First-principles data

We ran r2SCAN on tetragonal CaFeN₂ (I4̄2d) and found that its volumetric mass density is 4.16 g/cm3, its formation energy ΔE_cp relative to the most competing phases is 118 meV atom⁻¹ and its cohesive energy E_c is 4.63 eV atom⁻¹.

We ran r2SCAN+U+rVV10 on MnNbP2O6 (P-1) (remark: the magnetic order is undecided) and found that its magnetization M is 0.0 μ_B/atom.

When SrCo6O11 (P63/mmc) is calculated with r2SCAN+U, the E_f is -1.4 eV atom⁻¹.

When monoclinic BiVO₃ (P2₁/c) is calculated with r2SCAN+U, the magnetization M is 0.0 μ_B/atom.

When ZnAlN (P1) is calculated with r2SCAN, the volumetric mass density is 4.85 g/cm3 and the formation energy ΔE_cp relative to the most competing phases is 50 meV atom⁻¹.

When orthorhombic AuAlSi₂ (Cmc2₁) is calculated with r2SCAN, the magnetization M is 0.0 μ_B/atom.

We ran r2SCAN+rVV10 on orthorhombic BiCd₂Mn₂InTe₄ (Imm2) and found that its volumetric mass density is 5.76 g/cm3, its formation energy ΔE_cp relative to the most competing phases is 40 meV atom⁻¹ and its cohesive energy E_c is 2.88 eV atom⁻¹.

We ran r2SCAN on cation-ordered rocksalt trilithium niobate and found that its shear elastic modulus is 65 GPa and its Young's modulus is 161 GPa.